First-principles data

Within MACE-MPA-0 (machine-learned potential), rhombohedral TlGa$_{3}$Al$_{4}$ in R$\bar{3}$m (remark: doubtful: the cell and its end members may not have kept one structure) is found to have a ΔH$_{mix}$ relative to GaAl (R$\bar{3}$m) and TlAl (R$\bar{3}$m) of 56.94 meV/atom.